DFT results

According to DFT (PBEsol), trigonal BaAl2C2 (P-3m1, no. 164) (in the unit cell of SrAl2C2) has a density of states within about 0.2 eV of the Fermi energy of 0.223 states/eV per atom.

According to HSE06 hybrid DFT, rhombohedral cadmium titanium oxide (CdTiO3) (R3c, no. 161) has a computed bandgap energy of 3.94 eV. Experiment gives CdTiO3 (phase not stated) a band gap of 2.8 eV.

At the EAM (force field) level, tetragonal PtCuNi2 (P4/mmm, no. 123) shows a maximum zone-centre phonon frequency ω_max of the modelled cell of 289.6 cm^-1 and an enthalpy of mixing ΔH_mix from the Pm-3m end members PtNi3 and PtCu3 of 5.521 meV atom⁻¹.

According to r2SCAN meta-GGA, rhombohedral Be2Zn3SSe4 (R3m, no. 160) (under 2 GPa) (remark: without LO-TO splitting) has an ω_max(Γ) of 563 cm^-1.

According to HSE06 hybrid DFT, rhombohedral GaAl3BP5 (R3m, no. 160) has an electron effective mass of 0.23 m_e.

At the G0W0+BSE level, cubic Cs2NaGaF6 (Fm-3m, no. 225) shows an EB of the lowest-lying direct exciton of 1.741 eV, an optical gap (lowest bright exciton) of 8.244 eV and an index of refraction n at a wavelength of 589 nm accounting for electron-hole attraction of 1.545.

At the HSE06 hybrid DFT level, orthorhombic TiGeO4 (Cmmm, no. 65) (-1.5% [001] uniaxial strain) shows a computed bandgap energy of 2.92 eV.

At the r2SCAN meta-GGA level, cubic NbZrMo4 (F-43m, no. 216) shows a min. optical phonon freq. at Γ (imag. as negative) of 164.6 cm^-1.